Relaxed structures from a DFT study of a vacancy of O at the 180° domain wall on (010) in polar orthorhombic (Pca21) HfO2

They can include metastable forms and reference structures, such as a clean host or a free molecule. Learned potentials proposed many of the starting structures, and made any amorphous part.

The defect with the wall at one place (Hf72O143), relaxed in r2SCAN+rVV10:
215
Lattice="5.0761 5.1789 0 -5.0761 5.1789 0 -0.0003 0.0001 44.8924" pbc="T T T"
Hf 0.071 2.507 1.193
Hf -2.468 5.266 1.193
Hf 2.608 5.266 1.193
Hf 0.071 7.686 1.193
O 1.812 1.874 2.199
O -0.726 5.898 2.199
O 4.351 5.898 2.199
O 1.812 7.052 2.199
O -0.818 3.343 2.794
O -3.356 4.429 2.794
O 1.72 4.429 2.794
O -0.818 8.522 2.794
Hf -2.556 2.742 3.843
Hf 2.521 2.742 3.843
Hf -0.018 5.029 3.843
Hf -0.018 10.208 3.843
O -1.271 1.389 4.806
O -3.809 6.382 4.807
O 1.267 6.382 4.807
O -1.271 6.568 4.807
O 1.268 3.802 5.197
O -1.27 3.969 5.197
O 3.807 3.969 5.197
O 1.268 8.981 5.197
Hf -0.004 2.428 6.161
Hf -2.542 5.342 6.161
Hf 2.534 5.342 6.161
Hf -0.004 7.607 6.161
O 1.83 1.906 7.137
O -0.708 5.864 7.137
O 4.368 5.864 7.137
O 1.83 7.085 7.137
O -0.709 3.274 7.849
O -3.247 4.495 7.849
O 1.83 4.495 7.849
O -0.709 8.453 7.849
Hf -2.542 2.752 8.824
Hf 2.534 2.752 8.824
Hf -0.004 5.017 8.824
Hf -0.004 10.196 8.824
O -1.271 1.378 9.788
O -3.809 6.39 9.788
O 1.267 6.39 9.788
O -1.271 6.557 9.788
O 1.266 3.791 10.179
O -1.272 3.977 10.179
O 3.804 3.978 10.179
O 1.266 8.97 10.179
Hf -0.019 2.438 11.142
Hf -2.557 5.33 11.142
Hf 2.519 5.33 11.143
Hf -0.019 7.617 11.142
O 1.718 1.837 12.191
O -0.82 5.931 12.191
O 4.256 5.93 12.191
O 1.718 7.016 12.191
O -0.728 3.306 12.786
O -3.266 4.461 12.787
O 1.81 4.461 12.787
O -0.728 8.485 12.786
Hf -2.47 2.674 13.793
Hf 2.606 2.674 13.792
Hf 0.067 5.092 13.793
Hf 0.068 10.271 13.792
O -1.276 1.428 14.994
O 1.263 3.652 14.993
O -1.275 4.113 14.994
O 3.802 4.113 14.994
O -3.814 6.337 14.995
O 1.262 6.337 14.995
O -1.276 6.607 14.994
O 1.263 8.831 14.994
Hf -0.079 2.673 16.195
Hf -2.618 5.091 16.196
Hf 2.458 5.091 16.195
Hf -0.079 7.852 16.195
O -1.823 3.303 17.201
O -4.361 4.46 17.201
O 0.714 4.46 17.2
O -1.824 8.481 17.2
O 0.806 1.836 17.799
O -1.732 5.926 17.799
O 3.345 5.926 17.799
O 0.806 7.015 17.799
Hf 0.008 0.149 18.846
Hf 0.007 5.328 18.846
Hf -2.53 7.613 18.846
Hf 2.545 7.613 18.846
O 1.26 3.789 19.806
O -1.278 3.972 19.808
O 3.799 3.973 19.806
O 1.261 8.967 19.808
O -1.279 1.373 20.201
O -3.817 6.389 20.201
O 1.259 6.389 20.201
O -1.279 6.55 20.203
Hf -0.008 2.751 21.161
Hf -2.547 5.011 21.163
Hf 2.531 5.012 21.162
Hf -0.007 7.927 21.165
O -1.85 3.265 22.136
O -4.393 4.499 22.129
O 0.688 4.497 22.132
O -1.855 8.441 22.127
O 0.695 1.906 22.855
O -1.852 5.852 22.86
O 3.233 5.857 22.855
O 0.693 7.085 22.859
Hf 0 0.17 23.825
Hf -0.005 5.335 23.829
Hf -2.54 7.601 23.825
Hf 2.541 7.598 23.833
O 1.262 3.805 24.774
O -1.268 3.95 24.781
O 3.806 3.951 24.753
O 1.269 8.995 24.765
O -1.275 1.355 25.194
O -3.82 6.416 25.205
O 1.261 6.392 25.192
O -1.273 6.543 25.188
Hf -2.544 5.025 26.139
Hf 2.537 4.996 26.117
Hf 0.003 7.934 26.119
Hf 0.003 2.732 26.161
O -1.86 3.261 27.083
O 0.7 4.443 27.123
O -4.407 4.534 27.081
O -1.851 8.429 27.072
O 3.213 5.835 27.825
O -1.834 5.852 27.831
O 0.698 7.088 27.812
Hf -0.007 0.183 28.77
Hf 0.018 5.357 28.799
Hf -2.524 7.6 28.778
Hf 2.57 7.597 28.79
O 1.28 3.815 29.72
O -1.26 3.963 29.727
O 3.817 3.958 29.72
O 1.284 8.994 29.712
O -3.803 6.413 30.072
O -1.263 1.357 30.165
O 1.281 6.409 30.15
O -1.26 6.544 30.158
Hf 0.006 2.768 31.071
Hf -2.536 5.017 31.075
Hf 2.551 5.007 31.088
Hf 0.016 7.947 31.076
O -1.845 3.273 32.045
O -4.385 4.52 32.037
O 0.694 4.508 32.047
O -1.837 8.448 32.051
O 0.706 1.913 32.76
O -1.849 5.854 32.784
O 3.229 5.858 32.789
O 0.692 7.104 32.783
Hf 0.008 0.176 33.746
Hf 0.006 5.356 33.745
Hf -2.528 7.602 33.746
Hf 2.545 7.606 33.746
O 1.275 3.82 34.684
O -1.263 3.959 34.687
O 3.814 3.959 34.688
O 1.274 9.002 34.684
O -1.262 1.371 35.11
O -3.803 6.411 35.106
O 1.275 6.411 35.111
O -1.263 6.549 35.112
Hf 0.009 2.765 36.05
Hf -2.53 5.016 36.049
Hf 2.547 5.016 36.048
Hf 0.009 7.944 36.05
O -1.838 3.275 37.022
O -4.375 4.506 37.021
O 0.702 4.506 37.022
O -1.837 8.453 37.022
O 0.693 1.917 37.747
O -1.845 5.862 37.747
O 3.231 5.862 37.746
O 0.692 7.097 37.748
Hf -0.002 0.17 38.715
Hf -0.002 5.348 38.715
Hf -2.54 7.609 38.715
Hf 2.536 7.609 38.715
O 1.265 3.808 39.677
O -1.273 3.97 39.677
O 3.804 3.97 39.677
O 1.265 8.987 39.677
O -1.272 1.391 40.071
O -3.81 6.387 40.071
O 1.266 6.387 40.071
O -1.272 6.57 40.071
Hf 0.013 2.746 41.032
Hf -2.525 5.031 41.031
Hf 2.551 5.031 41.031
Hf 0.013 7.925 41.032
O -1.726 3.345 42.08
O -4.264 4.432 42.08
O 0.812 4.433 42.08
O -1.726 8.524 42.08
O 0.718 1.878 42.678
O -1.82 5.9 42.677
O 3.257 5.9 42.677
O 0.718 7.056 42.678
Hf -0.076 0.089 43.682
Hf -0.076 5.268 43.682
Hf -2.614 7.687 43.682
Hf 2.462 7.686 43.682
O -1.272 1.528 44.884
O 1.267 3.752 44.884
O -1.271 4.023 44.884
O 3.805 4.023 44.883
O -3.81 6.247 44.884
O 1.266 6.247 44.884
O -1.272 6.707 44.884
O 1.267 8.931 44.885

The defect with the wall at one place (Hf72O143), relaxed in r2SCAN+rVV10:
215
Lattice="5.0761 5.1789 0 -5.0761 5.1789 0 -0.0003 0.0001 44.8924" pbc="T T T"
O -1.314 1.529 0.01
O 1.222 3.753 0.009
O -1.315 4.024 0.011
O 3.761 4.024 0.011
O -3.852 6.248 0.011
O 1.224 6.248 0.011
O -1.314 6.708 0.01
O 1.223 8.932 0.01
Hf 0.027 2.509 1.212
Hf -2.51 5.269 1.213
Hf 2.566 5.27 1.213
Hf 0.027 7.688 1.213
O 1.771 1.879 2.217
O -0.767 5.902 2.218
O 4.309 5.901 2.217
O 1.772 7.058 2.216
O -0.861 3.346 2.813
O -3.4 4.434 2.815
O 1.677 4.434 2.815
O -0.861 8.526 2.814
Hf -2.6 2.748 3.863
Hf 2.476 2.748 3.862
Hf -0.062 5.033 3.864
Hf -0.062 10.212 3.864
O -1.315 1.393 4.821
O -3.852 6.389 4.827
O 1.223 6.388 4.822
O -1.317 6.572 4.823
O 1.224 3.807 5.22
O -1.316 3.971 5.215
O 3.761 3.972 5.216
O 1.224 8.99 5.219
Hf -0.049 2.429 6.179
Hf -2.585 5.349 6.18
Hf 2.492 5.35 6.18
Hf -0.047 7.612 6.179
O -0.74 5.862 7.139
O 4.338 5.858 7.144
O 1.796 7.099 7.145
O 1.784 1.909 7.167
O -0.759 3.275 7.865
O -3.285 4.514 7.88
O 1.787 4.502 7.869
O -0.749 8.457 7.872
Hf -2.602 2.767 8.846
Hf -0.061 5.008 8.834
Hf -0.051 10.198 8.849
Hf 2.484 2.766 8.853
O -1.325 1.366 9.765
O 1.209 6.407 9.775
O -1.322 6.538 9.76
O -3.858 6.41 9.851
O 1.211 3.813 10.201
O -1.326 3.959 10.202
O 3.751 3.963 10.195
O 1.207 8.993 10.21
Hf -0.061 2.421 11.146
Hf 2.473 5.356 11.125
Hf -0.08 7.597 11.133
Hf -2.578 5.361 11.154
O -0.723 5.834 12.099
O 4.326 5.85 12.091
O 1.793 7.087 12.112
O 1.79 4.442 12.8
O -3.255 4.534 12.843
O -0.726 8.44 12.841
O -0.736 3.251 12.851
Hf 2.487 2.732 13.763
Hf -2.589 2.756 13.804
Hf -0.048 4.995 13.806
Hf -0.042 10.203 13.785
O -1.313 1.363 14.733
O -3.843 6.416 14.717
O 1.229 6.392 14.73
O -1.312 6.533 14.729
O 3.757 3.947 15.143
O 1.228 3.805 15.15
O -1.316 3.948 15.171
O 1.22 8.996 15.159
Hf -0.045 2.42 16.098
Hf -2.586 5.349 16.097
Hf 2.495 5.336 16.094
Hf -0.05 7.596 16.091
O 1.805 1.911 17.061
O -0.734 5.85 17.062
O 4.351 5.845 17.056
O 1.806 7.09 17.058
O -0.73 3.257 17.8
O -3.268 4.501 17.797
O 1.804 4.5 17.796
O -0.735 8.439 17.792
Hf -2.587 2.753 18.76
Hf 2.49 2.755 18.764
Hf -0.048 5.005 18.763
Hf -0.047 10.183 18.762
O -1.315 1.358 19.7
O -3.853 6.401 19.702
O 1.223 6.401 19.702
O -1.315 6.539 19.702
O 1.222 3.811 20.127
O -1.316 3.949 20.127
O 3.761 3.949 20.125
O 1.222 8.989 20.125
Hf -0.05 2.417 21.066
Hf -2.587 5.343 21.066
Hf 2.489 5.344 21.066
Hf -0.049 7.595 21.066
O 1.796 1.907 22.038
O -0.743 5.854 22.038
O 4.333 5.854 22.037
O 1.796 7.085 22.037
O -0.735 3.263 22.763
O -3.274 4.497 22.762
O 1.803 4.498 22.763
O -0.736 8.442 22.763
Hf -2.579 2.75 23.732
Hf 2.497 2.75 23.732
Hf -0.041 5.011 23.732
Hf -0.042 10.19 23.732
O -1.308 1.373 24.693
O -3.847 6.389 24.693
O 1.23 6.39 24.693
O -1.309 6.552 24.693
O 1.228 3.789 25.087
O -1.31 3.973 25.087
O 3.766 3.973 25.087
O 1.228 8.969 25.087
Hf -0.057 2.434 26.049
Hf -2.595 5.328 26.048
Hf 2.481 5.328 26.048
Hf -0.057 7.614 26.049
O 1.683 1.837 27.095
O -0.855 5.926 27.095
O 4.221 5.927 27.095
O 1.683 7.016 27.095
O -0.763 3.303 27.694
O -3.302 4.46 27.694
O 1.774 4.461 27.694
O -0.764 8.482 27.694
Hf -2.509 2.674 28.699
Hf 2.567 2.674 28.699
Hf 0.03 5.091 28.699
Hf 0.03 10.27 28.699
O -1.312 1.429 29.9
O 1.225 3.653 29.901
O -1.313 4.114 29.9
O 3.763 4.113 29.9
O -3.85 6.337 29.899
O 1.226 6.337 29.899
O -1.312 6.608 29.9
O 1.225 8.832 29.901
Hf -0.118 2.674 31.102
Hf -2.655 5.093 31.102
Hf 2.421 5.093 31.102
Hf -0.118 7.853 31.102
O -1.86 3.307 32.108
O 3.217 3.307 32.108
O 0.678 4.462 32.108
O 0.678 9.641 32.108
O 0.771 1.838 32.703
O -1.767 5.931 32.703
O 3.309 5.931 32.703
O 0.771 7.017 32.703
Hf -0.03 0.152 33.752
Hf -0.03 5.331 33.752
Hf -2.568 7.618 33.752
Hf 2.508 7.618 33.752
O 1.223 3.792 34.715
O -1.316 3.978 34.715
O 3.76 3.978 34.715
O 1.222 8.971 34.715
O -1.316 1.379 35.106
O -3.854 6.391 35.106
O 1.222 6.391 35.106
O -1.316 6.558 35.106
Hf -0.045 2.753 36.07
Hf -2.583 5.018 36.07
Hf 2.493 5.018 36.071
Hf -0.045 7.932 36.07
O -1.879 3.275 37.045
O 3.197 3.275 37.045
O 0.659 4.497 37.045
O 0.659 9.675 37.045
O 0.659 1.907 37.758
O -1.879 5.865 37.758
O 3.197 5.865 37.758
O 0.659 7.086 37.758
Hf -0.045 0.164 38.733
Hf -0.045 5.343 38.733
Hf -2.583 7.608 38.734
Hf 2.493 7.608 38.734
O 1.22 3.803 39.697
O -1.318 3.97 39.697
O 3.758 3.97 39.697
O 1.22 8.982 39.697
O -1.316 1.39 40.088
O -3.854 6.383 40.088
O 1.222 6.383 40.088
O -1.316 6.569 40.088
Hf -0.032 2.744 41.052
Hf -2.569 5.03 41.052
Hf 2.507 5.03 41.052
Hf -0.031 7.923 41.051
O -1.77 3.344 42.099
O -4.308 4.431 42.099
O 0.768 4.431 42.099
O -1.769 8.523 42.1
O 0.677 1.875 42.696
O -1.862 5.899 42.696
O 3.215 5.9 42.695
O 0.677 7.054 42.695
Hf 2.419 2.508 43.702
Hf -0.119 5.268 43.702
Hf 4.957 5.268 43.702
Hf 2.418 7.687 43.702

The defect with the wall at one place (Hf72O143), relaxed in r2SCAN+rVV10:
215
Lattice="5.0761 5.1789 0 -5.0761 5.1789 0 -0.0003 0.0001 44.8924" pbc="T T T"
Hf 0.07 2.504 1.196
Hf -2.469 5.264 1.196
Hf 2.607 5.264 1.196
Hf 0.07 7.683 1.196
O 1.812 1.871 2.202
O -0.726 5.895 2.202
O 4.35 5.895 2.202
O 1.811 7.049 2.202
O -0.818 3.34 2.798
O -3.356 4.426 2.798
O 1.72 4.426 2.798
O -0.818 8.519 2.798
Hf -2.556 2.739 3.846
Hf 2.52 2.739 3.846
Hf -0.018 5.026 3.846
Hf -0.018 10.205 3.846
O -1.271 1.386 4.81
O -3.809 6.379 4.81
O 1.267 6.379 4.81
O -1.271 6.565 4.81
O 1.268 3.799 5.201
O -1.27 3.966 5.2
O 3.806 3.966 5.2
O 1.268 8.978 5.2
Hf -0.004 2.425 6.164
Hf -2.542 5.339 6.164
Hf 2.534 5.339 6.164
Hf -0.004 7.604 6.164
O 1.829 1.903 7.14
O -0.708 5.861 7.14
O 4.368 5.861 7.14
O 1.829 7.082 7.14
O -0.709 3.271 7.852
O -3.246 4.492 7.852
O 1.83 4.492 7.852
O -0.709 8.45 7.852
Hf -2.542 2.749 8.827
Hf 2.534 2.749 8.827
Hf -0.004 5.014 8.827
Hf -0.004 10.193 8.827
O -1.271 1.375 9.792
O -3.809 6.388 9.792
O 1.268 6.387 9.791
O -1.271 6.554 9.791
O 1.267 3.788 10.182
O -1.271 3.975 10.182
O 3.805 3.975 10.182
O 1.267 8.967 10.182
Hf -0.019 2.435 11.145
Hf -2.557 5.327 11.145
Hf 2.519 5.327 11.145
Hf -0.019 7.614 11.145
O 1.718 1.834 12.195
O -0.82 5.928 12.194
O 4.256 5.928 12.195
O 1.718 7.013 12.194
O -0.728 3.304 12.79
O -3.265 4.458 12.79
O 1.81 4.458 12.79
O -0.727 8.482 12.789
Hf -2.47 2.671 13.795
Hf 2.607 2.671 13.796
Hf 0.068 5.09 13.796
Hf 0.068 10.268 13.795
O -1.275 1.426 14.997
O 1.263 3.65 14.996
O -1.274 4.109 14.999
O 3.803 4.11 14.996
O -3.813 6.334 14.998
O 1.263 6.334 14.998
O -1.275 6.604 14.997
O 1.265 8.828 14.997
Hf -0.079 2.67 16.198
Hf -2.618 5.089 16.198
Hf 2.46 5.089 16.198
Hf -0.077 7.848 16.2
O -1.819 3.303 17.209
O -4.363 4.457 17.202
O 0.719 4.455 17.206
O -1.824 8.478 17.199
O 0.808 1.832 17.8
O -1.735 5.923 17.803
O 3.347 5.927 17.799
O 0.807 7.012 17.804
Hf 0.008 0.151 18.846
Hf 0.002 5.316 18.85
Hf -2.533 7.616 18.845
Hf 2.549 7.613 18.854
O 1.255 3.778 19.819
O -1.275 3.971 19.823
O 3.798 3.972 19.796
O 1.262 8.969 19.808
O -1.282 1.366 20.206
O -3.827 6.399 20.216
O 1.253 6.376 20.204
O -1.281 6.555 20.199
Hf -0.001 2.722 21.196
Hf -2.551 5.029 21.173
Hf 2.529 5 21.151
Hf -0.005 7.926 21.153
O -1.853 3.264 22.122
O -4.402 4.528 22.119
O -1.845 8.434 22.11
O 0.705 4.434 22.162
O 3.227 5.841 22.848
O 0.71 7.079 22.835
O -1.824 5.857 22.856
Hf -0.006 0.179 23.802
Hf 0.018 5.354 23.831
Hf -2.527 7.599 23.808
Hf 2.57 7.597 23.822
O 1.283 8.99 24.747
O 1.278 3.811 24.755
O -1.261 3.964 24.76
O 3.815 3.959 24.754
O -3.804 6.409 25.105
O -1.264 1.357 25.195
O 1.28 6.406 25.181
O -1.262 6.544 25.188
Hf 0.005 2.766 26.105
Hf -2.537 5.016 26.108
Hf 2.55 5.005 26.122
Hf 0.014 7.945 26.109
O -1.846 3.271 27.078
O -4.386 4.518 27.07
O 0.693 4.506 27.08
O -1.838 8.446 27.084
O 0.706 1.911 27.794
O -1.848 5.853 27.816
O 3.229 5.856 27.822
O 0.692 7.102 27.816
Hf 0.008 0.175 28.779
Hf 0.007 5.354 28.778
Hf -2.528 7.6 28.779
Hf 2.546 7.604 28.779
O 1.275 3.819 29.715
O -1.262 3.956 29.718
O 3.815 3.956 29.719
O 1.275 9.002 29.715
O -1.261 1.368 30.144
O -3.802 6.411 30.14
O 1.276 6.411 30.145
O -1.263 6.545 30.146
Hf 0.008 2.765 31.081
Hf -2.531 5.013 31.081
Hf 2.546 5.013 31.08
Hf 0.008 7.943 31.081
O -1.847 3.267 32.047
O -4.384 4.51 32.047
O 0.692 4.51 32.047
O -1.847 8.445 32.047
O 0.691 1.92 32.784
O -1.848 5.856 32.784
O 3.229 5.856 32.783
O 0.69 7.1 32.785
Hf 0.006 0.174 33.749
Hf 0.006 5.353 33.749
Hf -2.532 7.602 33.749
Hf 2.544 7.602 33.749
O 1.274 3.819 34.689
O -1.264 3.956 34.689
O 3.812 3.956 34.689
O 1.274 8.998 34.689
O -1.265 1.367 35.113
O -3.803 6.408 35.113
O 1.274 6.408 35.114
O -1.264 6.546 35.114
Hf 0.007 2.762 36.052
Hf -2.531 5.013 36.052
Hf 2.545 5.013 36.052
Hf 0.007 7.941 36.052
O -1.839 3.271 37.025
O -4.377 4.503 37.025
O 0.7 4.503 37.025
O -1.839 8.45 37.025
O 0.691 1.915 37.75
O -1.847 5.859 37.75
O 3.229 5.859 37.75
O 0.691 7.094 37.75
Hf -0.003 0.167 38.718
Hf -0.003 5.346 38.718
Hf -2.541 7.607 38.718
Hf 2.535 7.607 38.718
O 1.264 3.805 39.68
O -1.274 3.967 39.68
O 3.802 3.967 39.68
O 1.264 8.984 39.68
O -1.273 1.389 40.074
O -3.811 6.384 40.074
O 1.265 6.384 40.074
O -1.273 6.568 40.074
Hf 0.012 2.744 41.035
Hf -2.526 5.029 41.034
Hf 2.55 5.029 41.034
Hf 0.012 7.923 41.035
O -1.727 3.342 42.083
O -4.265 4.429 42.083
O 0.811 4.429 42.083
O -1.727 8.521 42.083
O 0.717 1.875 42.681
O -1.821 5.897 42.68
O 3.256 5.897 42.68
O 0.717 7.054 42.681
Hf -0.078 0.087 43.685
Hf -0.078 5.266 43.685
Hf -2.615 7.684 43.685
Hf 2.461 7.684 43.685
O -1.274 1.525 44.888
O 1.266 3.749 44.888
O -1.272 4.02 44.887
O 3.804 4.02 44.887
O -3.811 6.244 44.887
O 1.265 6.244 44.887
O -1.274 6.704 44.888
O 1.266 8.928 44.888

The defect with the wall at one place (Hf72O143), relaxed in r2SCAN+rVV10:
215
Lattice="5.0761 5.1789 0 -5.0761 5.1789 0 -0.0003 0.0001 44.8924" pbc="T T T"
O 1.265 3.75 -0.004
O 1.265 8.928 -0.004
Hf 0.069 2.504 1.196
Hf -2.469 5.265 1.196
Hf 2.607 5.265 1.196
Hf 0.069 7.683 1.196
O 1.813 1.873 2.201
O -0.725 5.894 2.201
O 4.351 5.895 2.201
O 1.813 7.052 2.201
O -0.817 3.34 2.799
O -3.355 4.428 2.799
O 1.721 4.428 2.799
O -0.817 8.518 2.799
Hf -2.556 2.741 3.847
Hf 2.52 2.741 3.847
Hf -0.018 5.026 3.846
Hf -0.018 10.205 3.846
O -1.271 1.386 4.808
O -3.809 6.381 4.808
O 1.267 6.381 4.808
O -1.271 6.565 4.808
O 1.268 3.802 5.202
O -1.27 3.964 5.202
O 3.806 3.965 5.202
O 1.268 8.981 5.202
Hf -0.002 2.425 6.163
Hf -2.54 5.342 6.163
Hf 2.536 5.342 6.163
Hf -0.002 7.603 6.163
O 1.841 1.911 7.132
O -0.697 5.856 7.132
O 4.379 5.856 7.132
O 1.841 7.089 7.132
O -0.704 3.268 7.857
O -3.242 4.499 7.857
O 1.834 4.499 7.857
O -0.704 8.446 7.857
Hf -2.548 2.757 8.829
Hf 2.528 2.756 8.829
Hf -0.01 5.009 8.829
Hf -0.01 10.188 8.829
O -1.277 1.364 9.77
O -3.815 6.402 9.77
O 1.261 6.402 9.77
O -1.277 6.543 9.77
O 1.262 3.812 10.192
O -1.276 3.953 10.192
O 3.8 3.953 10.192
O 1.262 8.991 10.192
Hf -0.01 2.419 11.133
Hf -2.548 5.346 11.133
Hf 2.528 5.346 11.133
Hf -0.01 7.598 11.133
O 1.836 1.909 12.105
O -0.703 5.856 12.105
O 4.373 5.856 12.105
O 1.834 7.087 12.105
O -0.696 3.265 12.83
O -3.235 4.499 12.83
O 1.842 4.5 12.83
O -0.696 8.444 12.83
Hf -2.541 2.752 13.798
Hf 2.537 2.752 13.799
Hf -0.001 5.013 13.798
Hf -0.002 10.191 13.799
O -1.27 1.373 14.758
O -3.807 6.391 14.759
O 1.269 6.391 14.761
O -1.268 6.553 14.76
O 1.268 3.792 15.155
O -1.27 3.974 15.153
O 3.806 3.974 15.155
O 1.268 8.97 15.155
Hf -0.018 2.434 16.109
Hf -2.554 5.329 16.114
Hf 2.519 5.33 16.117
Hf -0.015 7.612 16.117
O 1.72 1.837 17.161
O -0.813 5.926 17.161
O 4.261 5.927 17.159
O 1.728 7.019 17.164
O -0.723 3.302 17.757
O -3.26 4.465 17.763
O 1.815 4.46 17.765
O -0.725 8.482 17.759
Hf -2.455 2.676 18.771
Hf 2.602 2.678 18.761
Hf 0.062 5.079 18.767
Hf 0.069 10.267 18.759
O -1.274 1.429 19.966
O 1.258 3.638 19.978
O -1.266 4.112 19.975
O 3.801 4.115 19.961
O -3.824 6.337 19.971
O 1.256 6.322 19.967
O -1.278 6.613 19.958
O 1.268 8.827 19.967
Hf -0.055 2.628 21.205
Hf -2.621 5.109 21.171
Hf 2.459 5.087 21.161
Hf -0.073 7.84 21.15
O -1.79 3.315 22.177
O 0.764 4.371 22.222
O -4.347 4.486 22.168
O -1.792 8.49 22.166
O -1.695 5.945 22.75
O 3.41 5.956 22.716
O 0.86 6.977 22.718
Hf 0.008 0.154 23.795
Hf 0.016 5.329 23.814
Hf -2.551 7.608 23.772
Hf 2.569 7.615 23.805
O 1.262 3.779 24.776
O -1.275 3.987 24.77
O 3.797 3.991 24.765
O 1.268 8.955 24.759
O -3.814 6.386 25.096
O 1.261 6.385 25.149
O -1.284 1.374 25.164
O -1.284 6.562 25.151
Hf -0.012 2.756 26.112
Hf -2.549 5.021 26.113
Hf 2.533 5.009 26.12
Hf -0.01 7.934 26.108
O -1.848 3.274 27.084
O -4.389 4.509 27.075
O 0.688 4.499 27.088
O -1.842 8.451 27.091
O 0.71 1.903 27.789
O -1.841 5.861 27.806
O 3.236 5.862 27.81
O 0.698 7.092 27.803
Hf 0.002 0.169 28.777
Hf 0.002 5.351 28.778
Hf -2.534 7.601 28.78
Hf 2.539 7.603 28.778
O 1.268 3.815 29.718
O -1.27 3.957 29.72
O 3.807 3.957 29.721
O 1.267 8.997 29.717
O -1.269 1.367 30.142
O -3.81 6.407 30.139
O 1.268 6.408 30.143
O -1.271 6.545 30.144
Hf 0 2.762 31.082
Hf -2.538 5.012 31.082
Hf 2.539 5.012 31.082
Hf 0.001 7.941 31.083
O -1.853 3.266 32.048
O -4.39 4.508 32.048
O 0.686 4.508 32.048
O -1.852 8.445 32.049
O 0.686 1.918 32.783
O -1.853 5.855 32.784
O 3.224 5.855 32.783
O 0.685 7.098 32.785
Hf 0.001 0.172 33.75
Hf 0.001 5.351 33.75
Hf -2.537 7.601 33.75
Hf 2.539 7.601 33.75
O 1.268 3.818 34.69
O -1.27 3.955 34.69
O 3.806 3.955 34.69
O 1.268 8.997 34.69
O -1.27 1.366 35.114
O -3.808 6.406 35.114
O 1.268 6.406 35.114
O -1.27 6.545 35.114
Hf 0.002 2.76 36.053
Hf -2.536 5.012 36.053
Hf 2.54 5.012 36.053
Hf 0.002 7.939 36.053
O -1.843 3.27 37.025
O -4.381 4.502 37.025
O 0.695 4.502 37.025
O -1.843 8.449 37.025
O 0.687 1.914 37.751
O -1.851 5.858 37.751
O 3.225 5.858 37.751
O 0.687 7.093 37.751
Hf -0.007 0.166 38.719
Hf -0.007 5.345 38.719
Hf -2.545 7.606 38.719
Hf 2.531 7.606 38.719
O 1.261 3.805 39.68
O -1.277 3.967 39.68
O 3.799 3.967 39.68
O 1.261 8.984 39.681
O -1.276 1.388 40.075
O -3.814 6.383 40.075
O 1.262 6.383 40.075
O -1.276 6.567 40.075
Hf 0.009 2.743 41.035
Hf -2.529 5.028 41.035
Hf 2.547 5.028 41.035
Hf 0.009 7.922 41.035
O -1.729 3.342 42.084
O -4.267 4.429 42.084
O 0.809 4.429 42.084
O -1.729 8.521 42.084
O 0.716 1.875 42.681
O -1.822 5.897 42.681
O 3.254 5.897 42.681
O 0.716 7.053 42.681
Hf -0.079 0.087 43.685
Hf -0.079 5.265 43.685
Hf -2.617 7.684 43.686
Hf 2.459 7.684 43.686
O -1.274 1.525 44.888
O -1.274 4.02 44.887
O 3.803 4.02 44.887
O -3.812 6.244 44.887
O 1.264 6.244 44.887
O -1.274 6.704 44.888
